{"formula": "SnS2", "sg": "Pa-3", "case": "(110) surface, 9.0 Å film", "xc": "revTPSS", "remark": "doubtful: it includes the strain energy of another functional's geometry", "γ_surf [J/m2]": 0.1}
{"formula": "W2MoS6 (tungsten molybdenum sulfide)", "sg": "Cm", "case": "two-dimensional (2D) nanosheet, number of layers: 2", "xc": "HSE06@PBE", "remark": "doubtful", "ionization energy [eV]": 5.5}
{"formula": "NbFe6Ge6 (niobium iron germanide)", "sg": "P6/mmm", "case": "(10-11) surface plane, 11.5 Å thick", "xc": "PBE", "magnetic moment per atom [Bohr magnetons per atom]": 1.0}
{"formula": "Na2CaOF2", "sg": "P4/mmm", "case": "La_Ca defect, ε_biaxial = +1%, strain plane (001) in the ordered-cell basis, doping level 1/4", "xc": "WC", "remark": "doubtful", "total spin moment per cell [Bohr magnetons]": 0.344, "largest local magnetic moment (spin contribution) [Bohr magnetons]": 0.004}
{"formula": "TiSiO4", "sg": "F-43m", "xc": "AM05", "remark": "doubtful", "hole effective mass (harmonic mean over directions) [mₑ]": 1.612}
{"formula": "ordered Sc0.75In0.25N", "sg": "Pmmm", "xc": "LDA", "unit cell dimension a [Å]": 3.173, "unit-cell edge length b [Å]": 4.482, "unit-cell edge length c [Å]": 6.308, "crystallographic density Dx [g/cm3]": 5.660, "avg. NN distance rNN [Å]": 2.216, "average distance from Sc to its 6 nearest neighbors [Å]": 2.227}
{"formula": "MnNiCl2Br2", "sg": "C2/m", "case": "two-dimensional (2D) nanosheet, 1-layer-thick film", "xc": "LDA", "magnetic moment per atom [Bohr magnetons per atom]": 1.2}
{"formula": "NiCuAl2 intermetallic", "sg": "Imm2", "case": "(100) surface plane, 8.2 Å thick", "xc": "PBEsol", "γ_surf [J/m2]": 1.6}